Sr2CN2F2 [#164], (11-20)-oriented surface, 10.0 Å thick by HSE06 → ionization potential 4.63 eV
ZrAuGa [#186], (11-20)-oriented surface, 4.4 Å thick by HSE06 → work function 4.47 eV
Ca2Mn3ReO16 [#8] by PET-OMAD-S+D3(BJ) (machine-learned potential) → volume 14.4 Å³ per atom
In6P5As [#5], point defect V_In^0 (site 2 of 3), simulation box of 36 atoms by HSE06 → theoretical widest gap near the Fermi level 1.039 eV, theoretical gap between filled and empty levels 0.000 eV
Ba2Sr3Ga5Sn [#187] by HISS → density of states within about 0.4 eV of the Fermi level 0.248 states/eV per atom
ordered PbSe0.5Te0.5 [#59], (100)-oriented surface, 4.4 Å thick by HSE06 → surface energy 0.17 J/m²
ScHf5C6 [C2/m], (010) surface, 9.8 Å film by EV93 → work function 3.16 eV
NaBiHf2O6 [#12], point defect V_O^0 (3-fold site), simulation box of 30 atoms by r2SCAN → largest shift of a host atom 1.079 Å